Simulation summary

YAlN2 (space group R-3m) | r²SCAN | lowest q = 0 optical phonon frequency ν_opt (minus sign if imaginary): 169.9 cm⁻¹
omega-Nb (space group P6/mmm) | GFN1-xTB (tight binding) | lowest q = 0 optical phonon frequency ν_opt (minus sign if imaginary): -121.7 cm⁻¹
MgHgS2 (space group R3m), on the lattice of MgCdS2 | PET-MAD-S 1.6 (machine-learned potential) | lowest q = 0 optical phonon frequency ν_opt (minus sign if imaginary): 46.12 cm⁻¹
O4 Si1 Ti1 (space group Cmmm, no. 65) | rigid-ion Morse (force field) | lowest q = 0 optical phonon frequency ν_opt (minus sign if imaginary): 39.43 cm⁻¹
Na2 Nb1 O6 Ta1 (space group R3, no. 146) | LDA | lowest q = 0 optical phonon frequency ν_opt (minus sign if imaginary): 85.36 cm⁻¹
Co2 Fe3 Mn1 (space group Cmmm, no. 65) | MACE-MPA-0 (machine-learned potential) | lowest q = 0 optical phonon frequency ν_opt (minus sign if imaginary): 108.2 cm⁻¹
Nb3V2N5 (space group C2/m) | PET-OMat-S (machine-learned potential) (remark: not the ground state) | lowest q = 0 optical phonon frequency ν_opt (minus sign if imaginary): -96.69 cm⁻¹
HfGeSi2O8 (space group R3m) | MACE-MPA-0 (machine-learned potential) | lowest q = 0 optical phonon frequency ν_opt (minus sign if imaginary): -146.3 cm⁻¹